crystal, symmetry, case, functional, electron work function [eV]
HfBeBi, #63, (010) surface, r2SCAN+rVV10, 4.23
Ca2LaIr, Pnma, (021) surface, r2SCAN+rVV10, 2.73
RuBe4, #63, (100) surface, r2SCAN, 5.03
GdFe2Ge2, #139, (103) surface, r2SCAN, 3.96
Fe8Al2Ge, #12, (010) surface, r2SCAN, 4.66
YZnGe, #194, (11-28) surface, r2SCAN, 3.87
Th2CI3, #12, (20-1) surface, r2SCAN, 3.49
GdFeO3-type LaTiO3, -, (101) surface, r2SCAN+rVV10, 2.77
ScHfSn, #129, (001) surface, r2SCAN, 3.55
SrRhCd2, #63, (010) surface, r2SCAN, 2.38
SrMg2Pd, #63, (041) surface, r2SCAN+rVV10, 3.07
CsCl-type LiAl, -, (100) surface, r2SCAN, 2.96
VB3, C2/m, (100) surface, r2SCAN, 5.41
Ti3Nb2Mo, P21/m, (010) surface, r2SCAN, 4.50
Hf2ZrGe2, P4/mbm, (301) surface, r2SCAN, 3.93
Mg2Ni2Ga, C2/c, "(221) surface, no spin", r2SCAN, 4.08
Fe2Be, #140, (101) surface, r2SCAN, 4.42
CdMoN2, #194, (10-14) surface, r2SCAN, 4.55
LaAg4Si2, Cmmm, (010) surface, r2SCAN, 3.93
Ca2Ni2Cu, #71, "(011) surface, no spin", r2SCAN+rVV10, 2.90
Sc8OsPt2, #12, (201) surface, r2SCAN, 2.88
Hf2CuGe4, #63, (010) surface, r2SCAN, 4.29
YNi3, R-3m, (10-14) surface, r2SCAN, 3.22
Ba2Al3Si, #25, (110) surface, r2SCAN, 3.00